Computed values

compound; space group; functional; lowest optical phonon at the zone centre (negative if imaginary) [cm⁻¹]
Pb2Ge3; C2/m; DFT (PBEsol); 27.32